Simulation summary

the gas-phase dissociative ionization e⁻ + GaMe2(NC4H8) → GaMe2 + NC4H8⁺ (rearranged) + 2 e⁻, ligand: pyrrolidino
functional: ωB97M-V//ωB97X-D3(BJ)
remark: not checked against measurements
thermochemical threshold at 0 K: 8.54 eV

a-Al2O3 with an OH site density of 7.2 sites/nm², reaction [C11H19O2]* + MoO2Cl2 → Cl* + [C11H19O2]MoO2Cl* at a full inhibitor layer of 2,2,6,6-tetramethyl-3,5-heptanedione (enol) (bound by Hthd + OH* → C11H19O2* + H2O; 1.8 per nm²), less one molecule per cell,, lateral cell area: 1.11 nm²
functional: optB88-vdW//r2SCAN+rVV10
remark: not checked against measurements; in the adsorbed product the ligand only bridges to the surface; one patch of a glass that a learned potential made; the slab has a lower form
reaction energy with the products still adsorbed, referenced to the separated reactants: -1.07 eV

H atom transfer from adsorbed CH3C to the Si-terminated Mo3Si(110) surface, leaving CH2C*
functional: harmonic transition-state theory on optB88-vdW//rev-vdW-DF2
remark: the same calculation in rev-vdW-DF2 missed its lab check on barriers
log10 of the forward rate coefficient in s⁻¹ at 200 °C: 6.9
log10 of the forward rate coefficient in s⁻¹ at 300 °C: 7.8
log10 of the forward rate coefficient in s⁻¹ at 400 °C: 8.5
lg(k_rev/s⁻¹) at 300 °C, site-normalised, unit coverages: 10.7

bare Cu(111), ordered monolayer of the thiol C6H6S (R-SH → RS* + ½ H2, R = phenyl), 4.55 molecules per nm², 2 per cell
functional: BEEF-vdW on rev-vdW-DF2 geometries
remark: not checked against measurements; without the metal adatoms that real thiolates bind
average reaction energy per adsorbate (uncoated surface and gas as reference, negative = favourable): -0.84 eV

wurtzite AlN in P63mc, Gd on Al's site
functional: DD-RSH-CAM
closest gadolinium–nitrogen distance, charge state +1: 2.17 Å
displacement of Gd from the lattice site in charge state +1: 0.15 Å
closest gadolinium–nitrogen distance, charge state 0: 2.19 Å
displacement of Gd from the lattice site in charge state 0: 0.05 Å

a-SiO2 terminated by OH at an areal density of 4.1 nm⁻², band of the symmetric Si-C stretch of CH3 bonded to Si (mixed with the motion of the slab's own bonds; one mode per cell) at the reacting site before the step O-H* + O-SiMe2(NMe2)* → (O)2SiMe2* + HNMe2 (earlier: SiMe2(NMe2)2 binds at O-H and loses NMe2 as HNMe2), lateral cell size 1.5 nm²
functional: rev-vdW-DF2
remark: one small patch, and a learned potential made the glass
bond length averaged over the stretching bonds: 1.863 Å

W in Pm-3n, H migration by the interstitial mechanism, no tunneling
functional: RPBE + harmonic transition-state theory on rescaled r2SCAN geometries and vibrations
remark: the same calculation in r2SCAN missed its lab check on activation energies
log₁₀ D (D in m²/s) at 100 °C: -10.3
log₁₀ D (D in m²/s) at 400 °C: -8.7
log₁₀ D (D in m²/s) at 800 °C: -7.9
Arrhenius activation energy Ea of diffusion at 400 °C: 0.28 eV
base-10 logarithm of the Arrhenius prefactor for diffusion in m²/s at 400 °C: -6.6

baddeleyite-type hafnium(IV) oxide, Ru-on-Hf substitution (Ru_Hf), charge 0, spin 1, about C1 symmetry, nucleus: O with 1 Ru at 1.92 Å and 2 Hf at 2.07 to 2.16 Å, 1.92 Å from the atom with the most spin
functional: HSE06
¹⁷O HFC principal value Aii (lowest in magnitude): -1.83 MHz
intermediate-magnitude principal value of the ¹⁷O hyperfine tensor: 6.80 MHz
¹⁷O principal hyperfine coupling constant (largest in magnitude): -16.5 MHz
core correction A1c to the ¹⁷O Fermi-contact hyperfine coupling: 6.07 MHz

bare Si(001)-2×1, band of the scissor of PH2 bonded to Si (one mode per cell) at the reacting site after the step PH3(g) → PH2* + H* (at the two atoms of one dimer (bare Si and bare C)), lateral cell size 2.4 nm²
functional: rev-vdW-DF2
remark: the product may have lower forms
ν̃_harm: 1043 cm⁻¹

substitutional hydrogen on an oxygen site, H_O, in amorphous indium gallium zinc oxide (In:Ga:Zn = 1:4:1), per-site values, averaged
functional: HISS + transition-state theory with r2SCAN prefactors
remark: a learned potential made the glass; not checked against measurements
log10 rate constant (s⁻¹) at 100 °C for transfer of H from metal to oxygen forming OH, lowest-barrier path, charge state +1: -6.3
log10 rate constant (s⁻¹) at 250 °C for transfer of H from metal to oxygen forming OH, lowest-barrier path, charge state +1: -0.8
log10 rate constant (s⁻¹) at 400 °C for transfer of H from metal to oxygen forming OH, lowest-barrier path, charge state +1: 2.3

dissociation of adsorbed COH into adsorbed CO and an adsorbed H atom on Si-terminated PtSi(011) (axes b < a < c)
functional: harmonic transition-state theory on RPBE//rev-vdW-DF2
remark: the surface itself rearranges
log10 of the forward rate coefficient in s⁻¹ at 200 °C: 7.4
log10 of the forward rate coefficient in s⁻¹ at 300 °C: 8.4
log10 of the forward rate coefficient in s⁻¹ at 400 °C: 9.0
lg(k_rev/s⁻¹) at 300 °C, site-normalised, unit coverages: -4.8

bare (0001) face of ruthenium, reaction [C2H2N3]H* + Ru(EtCp)2 → [C2H2N3]Ru(EtCp)* + EtCpH (Ru(EtCp)2 = bis(ethylcyclopentadienyl)ruthenium) at a full inhibitor layer of 1,2,4-triazole (bound by triazole → C2H3N3*; 3.8 per nm²), less one molecule per cell,, lateral cell area: 1.57 nm²
functional: r2SCAN+rVV10
remark: not checked against measurements; an unconfirmed saddle
ETS − E(separated reactants): 1.46 eV
energy barrier with respect to the adsorbed state: 2.54 eV

wurtzite Ga0.75Sc0.25N with La on 4.17% of the cation sites, stress-free, one quasi-random Ga34Sc12La2N48 cell
functional: r2SCAN
remark: not checked against measurements
lattice constant a: 3.309 Å
c-axis length: 5.238 Å

amorphous Si3N4 film surface with NH2 and NH site densities of 4.3 and 4.3 nm⁻², respectively, reaction [C2H2N3]* + HfCp(NMe2)3 → NMe2* + [C2H2N3]Hf(C5H5)(NMe2)2 (HfCp(NMe2)3 = (cyclopentadienyl)tris(dimethylamido)hafnium) at a full inhibitor layer of 1,2,4-triazole (bound by triazole + NH2* → C2H2N3* + NH3; 3.4 per nm²), lateral cell area: 1.16 nm²
functional: rev-vdW-DF2//r2SCAN+rVV10
remark: not checked against measurements; from a constrained structure, not a true saddle; its edge-sharing tetrahedra may be unusually reactive; one patch of a glass that a learned potential made; the slab has a lower form
ETS − E(separated reactants): 0.48 eV
energy barrier with respect to the adsorbed state: 1.22 eV

the gas-phase dissociative ionization e⁻ + NiCl2(OMe2) → NiCl2 + Me2O⁺ + 2 e⁻
functional: ωB97M-V//ωB97X-D3(BJ)
remark: not checked against measurements
thermochemical threshold at 0 K: 10.64 eV

NaCl-type lanthanum monoantimonide, r2SCAN-optimized geometry
functional: PBEsol + Boltzmann transport with a constant mean free path
remark: not checked against measurements; without dispersion, so weakly bound layers or chains may lie too far apart
orbital MR (B ⊥ I, Bλ = 100 T nm, three-axis average): 3.8 %
orbital MR (B ⊥ I, Bλ = 1000 T nm, three-axis average): 150 %
longitudinal orbital MR (three-axis average, field × mean free path = 100 T nm): 0.36 %
longitudinal orbital MR (three-axis average, field × mean free path = 1000 T nm): 2.9 %